Simulation summary

tetragonal Al3CoNiRu (P4mm) by SevenNet-0 (machine-learned potential) => compression modulus 202 GPa